Simulation summary

| formula | case | theory | remark | segregation energy ΔE_seg from a bulk Mo substitutional site (negative if bound) [eV] |
|---|---|---|---|---|
| Rh at the Σ7 (321)[-111] symmetric tilt grain boundary in bcc Mo | substituting on the most compressed Mo site, one solute atom per 0.93 nm² | r2SCAN meta-GGA | this method missed its lab check | -1.22 |